{"compound": "Zr₂IrGa₃", "space_group": "Cm, monoclinic", "method": "r²SCAN", "mean Bader basin volume (Zr) [Å³]": 14.7, "mean Bader basin volume (Ir) [Å³]": 24.0, "mean Bader basin volume (Ga) [Å³]": 17.0}
{"compound": "Ti₅VSe₁₀", "space_group": "P-1, triclinic", "method": "r²SCAN", "mean Bader basin volume (Ti) [Å³]": 9.8, "mean Bader basin volume (V) [Å³]": 11.3, "mean Bader basin volume (Se) [Å³]": 28.2}
{"compound": "YMnIr", "space_group": "Imma, orthorhombic", "method": "r²SCAN", "mean Bader basin volume (Y) [Å³]": 14.7, "mean Bader basin volume (Mn) [Å³]": 14.6, "mean Bader basin volume (Ir) [Å³]": 24.6}
{"compound": "ScCrAsO₆", "space_group": "P4₂nm, tetragonal", "method": "r²SCAN+U", "mean Bader basin volume (Sc) [Å³]": 8.0, "mean Bader basin volume (Cr) [Å³]": 7.0, "mean Bader basin volume (As) [Å³]": 6.0, "mean Bader basin volume (O) [Å³]": 11.7}